DFT results

bcc Ta, diffusion of the Zn_Ta-V_Ta complex, path: the lowest for long-range travel by r²SCAN (remark: a rival form or path lies close; the same calculation in PBEsol missed its lab check) -> lowest principal value of the elastic dipole difference, saddle point minus orientation-averaged ground state (positive = expansive) -2.7 eV, intermediate principal component of the activation elastic dipole, saddle point minus orientation-averaged ground state (positive if it expands the crystal) 1.7 eV, maximum eigenvalue of the elastic dipole difference P_saddle − ⟨P_gs⟩, with ⟨ ⟩ the average over orientations (positive = expansive) 2.2 eV
zircon-type HfSiO4, migration of the Zr interstitial, path: the lowest for long-range travel along one line, charge +2 by HSE (remark: not checked against measurements) -> lowest principal value of the elastic dipole difference, saddle point minus orientation-averaged ground state (positive = expansive) -5.9 eV, intermediate principal component of the activation elastic dipole, saddle point minus orientation-averaged ground state (positive if it expands the crystal) 2.4 eV, maximum eigenvalue of the elastic dipole difference P_saddle − ⟨P_gs⟩, with ⟨ ⟩ the average over orientations (positive = expansive) 9.6 eV
rutile SnO2 (#136), diffusion of the Nb_Sn-V_Sn complex, path: the lowest for long-range travel along one line, charge -3 by r²SCAN (remark: not checked against measurements) -> lowest principal value of the elastic dipole difference, saddle point minus orientation-averaged ground state (positive = expansive) -11.1 eV, intermediate principal component of the activation elastic dipole, saddle point minus orientation-averaged ground state (positive if it expands the crystal) -6.8 eV, maximum eigenvalue of the elastic dipole difference P_saddle − ⟨P_gs⟩, with ⟨ ⟩ the average over orientations (positive = expansive) 17.7 eV
GaAs, migration of the Pd interstitial, path: the lowest for long-range travel, charge 0 by HSE (remark: a rival form or path lies close; an unconfirmed saddle; the same calculation in r2SCAN missed its lab check) -> lowest principal value of the elastic dipole difference, saddle point minus orientation-averaged ground state (positive = expansive) -3.2 eV, intermediate principal component of the activation elastic dipole, saddle point minus orientation-averaged ground state (positive if it expands the crystal) -2.1 eV, maximum eigenvalue of the elastic dipole difference P_saddle − ⟨P_gs⟩, with ⟨ ⟩ the average over orientations (positive = expansive) -1.2 eV
3C-SiC, migration of the Zr interstitial, path: the lowest for long-range travel, charge +2 by r²SCAN (remark: a change of spin could lower the barrier; a rival form or path lies close; a doubtful electronic state; not checked against measurements) -> lowest principal value of the elastic dipole difference, saddle point minus orientation-averaged ground state (positive = expansive) -3.4 eV, intermediate principal component of the activation elastic dipole, saddle point minus orientation-averaged ground state (positive if it expands the crystal) 1.3 eV, maximum eigenvalue of the elastic dipole difference P_saddle − ⟨P_gs⟩, with ⟨ ⟩ the average over orientations (positive = expansive) 14.4 eV
ferroelectric orthorhombic HfO2, migration of the Cr interstitial, path: the lowest for long-range travel along one line, charge 0 by r²SCAN (remark: a change of spin could lower the barrier; the supercell may bias an open shell's anisotropy; not checked against measurements) -> lowest principal value of the elastic dipole difference, saddle point minus orientation-averaged ground state (positive = expansive) -3.3 eV, intermediate principal component of the activation elastic dipole, saddle point minus orientation-averaged ground state (positive if it expands the crystal) 6.8 eV, maximum eigenvalue of the elastic dipole difference P_saddle − ⟨P_gs⟩, with ⟨ ⟩ the average over orientations (positive = expansive) 20.2 eV
cubic Y2O3 (Ia-3), Ca migration by the vacancy mechanism, path: the lowest for long-range travel, on Y's site, paired with a vacancy of Y, charge -4 by r²SCAN (remark: the pair may not be bound; a rival form or path lies close; not checked against measurements) -> lowest principal value of the elastic dipole difference, saddle point minus orientation-averaged ground state (positive = expansive) -8.7 eV, intermediate principal component of the activation elastic dipole, saddle point minus orientation-averaged ground state (positive if it expands the crystal) -0.3 eV, maximum eigenvalue of the elastic dipole difference P_saddle − ⟨P_gs⟩, with ⟨ ⟩ the average over orientations (positive = expansive) 5.2 eV
zinc-blende AlAs (F-43m), Ag migration by the interstitial mechanism, path: the lowest for long-range travel, charge +1 by r²SCAN (remark: a rival form or path lies close; not checked against measurements) -> lowest principal value of the elastic dipole difference, saddle point minus orientation-averaged ground state (positive = expansive) -0.3 eV, intermediate principal component of the activation elastic dipole, saddle point minus orientation-averaged ground state (positive if it expands the crystal) 3.3 eV, maximum eigenvalue of the elastic dipole difference P_saddle − ⟨P_gs⟩, with ⟨ ⟩ the average over orientations (positive = expansive) 3.3 eV
C (Fd-3m), S migration by the vacancy mechanism, path: the lowest for long-range travel, on C's site, paired with a vacancy of C, charge 0 by r²SCAN (remark: this method missed its lab check) -> lowest principal value of the elastic dipole difference, saddle point minus orientation-averaged ground state (positive = expansive) -24.3 eV, intermediate principal component of the activation elastic dipole, saddle point minus orientation-averaged ground state (positive if it expands the crystal) 25.0 eV, maximum eigenvalue of the elastic dipole difference P_saddle − ⟨P_gs⟩, with ⟨ ⟩ the average over orientations (positive = expansive) 42.9 eV
zinc-blende ZnS (F-43m), Li migration by the vacancy mechanism, path: the lowest for long-range travel, on Zn's site, paired with a vacancy of Zn, charge -3 by r²SCAN (remark: the pair may not be bound; not checked against measurements) -> lowest principal value of the elastic dipole difference, saddle point minus orientation-averaged ground state (positive = expansive) -3.8 eV, intermediate principal component of the activation elastic dipole, saddle point minus orientation-averaged ground state (positive if it expands the crystal) -1.0 eV, maximum eigenvalue of the elastic dipole difference P_saddle − ⟨P_gs⟩, with ⟨ ⟩ the average over orientations (positive = expansive) 2.6 eV
wurtzite BeO (#186), diffusion of the Mg_Be-V_Be complex, path: the lowest for long-range travel within one plane, charge -2 by HSE (remark: a rival form or path lies close; not checked against measurements) -> lowest principal value of the elastic dipole difference, saddle point minus orientation-averaged ground state (positive = expansive) -6.1 eV, intermediate principal component of the activation elastic dipole, saddle point minus orientation-averaged ground state (positive if it expands the crystal) 1.1 eV, maximum eigenvalue of the elastic dipole difference P_saddle − ⟨P_gs⟩, with ⟨ ⟩ the average over orientations (positive = expansive) 5.4 eV
c-BAs, migration of the Mn interstitial, path: the lowest for long-range travel, charge +1 by GGA-PBEsol (remark: not checked against measurements) -> lowest principal value of the elastic dipole difference, saddle point minus orientation-averaged ground state (positive = expansive) -2.0 eV, intermediate principal component of the activation elastic dipole, saddle point minus orientation-averaged ground state (positive if it expands the crystal) 4.8 eV, maximum eigenvalue of the elastic dipole difference P_saddle − ⟨P_gs⟩, with ⟨ ⟩ the average over orientations (positive = expansive) 12.8 eV
Nb (Im-3m), Ti migration by the vacancy mechanism, path: the lowest for long-range travel, on Nb's site, paired with a vacancy of Nb by GGA-PBEsol (remark: a rival form or path lies close; an unconfirmed saddle; this method missed its lab check) -> lowest principal value of the elastic dipole difference, saddle point minus orientation-averaged ground state (positive = expansive) -5.4 eV, intermediate principal component of the activation elastic dipole, saddle point minus orientation-averaged ground state (positive if it expands the crystal) 1.7 eV, maximum eigenvalue of the elastic dipole difference P_saddle − ⟨P_gs⟩, with ⟨ ⟩ the average over orientations (positive = expansive) 1.9 eV
cuprite (Cu2O), migration of the N interstitial, path: the lowest for long-range travel, charge +1 by DD-r2SCAN (remark: a rival form or path lies close; the supercell may bias an open shell's anisotropy; not checked against measurements) -> lowest principal value of the elastic dipole difference, saddle point minus orientation-averaged ground state (positive = expansive) -6.7 eV, intermediate principal component of the activation elastic dipole, saddle point minus orientation-averaged ground state (positive if it expands the crystal) -4.8 eV, maximum eigenvalue of the elastic dipole difference P_saddle − ⟨P_gs⟩, with ⟨ ⟩ the average over orientations (positive = expansive) 0.2 eV
monoclinic ZrO2, migration of the Co interstitial, path: the lowest for long-range travel within one plane, charge +3 by GGA-PBEsol (remark: a change of spin could lower the barrier; a rival form or path lies close; the supercell may bias an open shell's anisotropy; not checked against measurements) -> lowest principal value of the elastic dipole difference, saddle point minus orientation-averaged ground state (positive = expansive) 8.5 eV, intermediate principal component of the activation elastic dipole, saddle point minus orientation-averaged ground state (positive if it expands the crystal) 14.7 eV, maximum eigenvalue of the elastic dipole difference P_saddle − ⟨P_gs⟩, with ⟨ ⟩ the average over orientations (positive = expansive) 25.9 eV
zinc-blende InP (F-43m), Fe migration by the vacancy mechanism, path: the lowest for long-range travel, on In's site, paired with a vacancy of In, charge -3 by r²SCAN (remark: a rival form or path lies close; this method missed its lab check) -> lowest principal value of the elastic dipole difference, saddle point minus orientation-averaged ground state (positive = expansive) -2.9 eV, intermediate principal component of the activation elastic dipole, saddle point minus orientation-averaged ground state (positive if it expands the crystal) -1.0 eV, maximum eigenvalue of the elastic dipole difference P_saddle − ⟨P_gs⟩, with ⟨ ⟩ the average over orientations (positive = expansive) 4.1 eV